Computed values

r2SCAN predicts that a neutral tellurium vacancy ($\mathrm{V_{Te}}$) (site 3 of 5) in ordered PbSn$_{4}$Se$_{2.5}$Te$_{2.5}$ (#1) (40-site supercell) has an average outward displacement of the defect's nearest neighbors of -0.288 Å and a displacement d$_{max}$ of the most displaced host atom of 1.082 Å. r2SCAN predicts that a neutral chlorine vacancy ($\mathrm{Vac_{Cl}}$) in AgCl$_{6}$K$_{2}$V (#164) (30-site supercell) has an average outward displacement of the defect's nearest neighbors of 0.150 Å and a displacement d$_{max}$ of the most displaced host atom of 0.808 Å. r2SCAN gives a neutral lanthanum vacancy ($\mathrm{V_{La}}$) (next to 1 Ge, 2 P and 3 Te) in GeLa$_{4}$PTe$_{2}$ (#10) (32-site supercell) an average outward displacement of the defect's nearest neighbors of 0.095 Å and a displacement d$_{max}$ of the most displaced host atom of 0.200 Å. r2SCAN gives a neutral Rb vacancy (site 2 of 2) in RbMgCl3 (P63/mmc) (40-atom cell) an average outward displacement of the defect's nearest neighbors of 0.025 Å and a displacement d$_{max}$ of the most displaced host atom of 0.114 Å.